First-principles data

Crystal & System & Method & Remark & Result \\
\hline
(001) face of silicon (2×1 structure, rest of the surface covered with H) & band of the bend of GeH bonded to Ge and two Si (2 modes per cell) at the reacting site after the step AsH3(g) → AsH2* + H* (at the two atoms of one dimer (bare Ge and bare Ge)), simulation cell of 2.4 nm² & r2SCAN+rVV10 & the product may have lower forms & harmonic wavenumber (intensity-weighted mean) 568 cm-1; harmonic wavenumber with D in place of H 405 cm-1 \\
alpha-cristobalite SiO2 (101) surface carrying 4.9 × 10¹⁴ NH2/cm² & band of the scissor of NH2 bonded to Si (one mode per cell) at the reacting site before the step N-H* + SiMe3(NMe2) → N-SiMe3* + HNMe2, simulation cell of 1.6 nm² & GGA-PBEsol & such values missed their lab check in r2SCAN+rVV10; one of several forms of this termination & harmonic wavenumber 1502 cm-1 \\